First-principles data

Q: What does r2SCAN+rVV10 give for ZrHfN [Cmmm, #65] (-1.6% equibiaxial strain in (100))?
A: The density of states at the Fermi level is 0.404 states/eV per atom.

Task: estimate the PBEsol result for rock-salt PbSe [Fm-3m] (+2% biaxial strain in the (111) plane).
Answer: energy relative to the unstrained cell 5.162 meV/atom and mean in-plane stress, positive in tension 1.355 GPa

Task: estimate the RPBE result for Mn2NCl [P3m1].
Answer: density of states within about 0.2 eV of the Fermi level 0.751 states/eV per atom, mean Fermi velocity 1.843 10⁵ m/s, spin polarisation near the Fermi level 37.08 % and largest spin moment on one atom 2.787 μB

Task: estimate the PBEsol result for Bi2ScAlO6 [R3] (on the lattice of Bi2FeAlO6).
Answer: mean distance to the nearest neighbour 2.003 Å and mean distance from the Sc site to its 6 nearest neighbours 2.069 Å